- polar orthorhombic (Pca21) HfO2 with Y on 3.12% of the cation sites and P on 3.12% of the cation sites, stress-free, one quasi-random Hf30YPO64 cell, uniform polarization reversal with the polar and spacer layers swapping roles: r²SCAN+rVV10 mean anion displacement relative to the cations 0.477 Å, Z* of an anion averaged over its travel -1.92 e